First-principles data

Crystal  Symmetry  System  Theory  Remark  Result
Ga<sub>5</sub>AlP<sub>3</sub>As<sub>3</sub>  Pm  (010) biaxial strain, ε<sub>∥</sub> = +3.6%, ε<sub>⊥</sub> = 0  PET-OMAD-S+D3(BJ) (machine-learned potential)  -  strain-induced change in total energy 28.92 meV per atom; average in-plane stress (tensile positive) 5.755 GPa
MgZn3O4  P3m1  +2% biaxial strain in the (0001) plane, other dimensions held  r2SCAN  doubtful  strain-induced change in total energy 9.412 meV per atom